{"formula": "Bi2BaLi2", "sg": "P4/nmm", "xc": "r²SCAN", "enthalpy of formation [eV per atom]": -0.8}
{"formula": "Y7In8GeTe16", "sg": "R-3m", "xc": "r²SCAN", "enthalpy of formation [eV per atom]": -1.0}
{"formula": "Hf2AcN3", "sg": "Immm", "xc": "r²SCAN", "enthalpy of formation [eV per atom]": -1.7}
{"formula": "Ba27O26Se", "sg": "Fm-3m", "case": "no spin", "xc": "r2SCAN0", "enthalpy of formation [eV per atom]": -2.7}
{"formula": "delta-tungsten mononitride", "sg": "P-6m2", "measured": "formation enthalpy -24.5 kJ/mol (δ, WC-type, 298 K)", "xc": "r²SCAN", "enthalpy of formation [eV per atom]": -0.2}
{"formula": "Zr6CdN4", "sg": "Cmcm", "xc": "r2SCAN+rVV10", "enthalpy of formation [eV per atom]": -1.5}
{"formula": "BiGdTe3", "sg": "R3m", "xc": "r²SCAN", "enthalpy of formation [eV per atom]": -0.9}
{"formula": "Sc5N4", "sg": "R-3m", "xc": "r2SCAN+rVV10", "enthalpy of formation [eV per atom]": -2.0}
{"formula": "lithium samarium tungstate", "sg": "I-4", "xc": "r²SCAN", "enthalpy of formation [eV per atom]": -2.7}
{"formula": "zinc-blende CdTe", "sg": "F-43m", "measured": "formation enthalpy -100 kJ/mol (zincblende)", "xc": "rev-vdW-DF2", "enthalpy of formation [eV per atom]": -0.4}
{"formula": "Sm2BaTe4", "sg": "Pnma", "xc": "r²SCAN", "enthalpy of formation [eV per atom]": -1.9}
{"formula": "ThGeSe", "sg": "I4/mmm", "xc": "r²SCAN", "enthalpy of formation [eV per atom]": -1.5}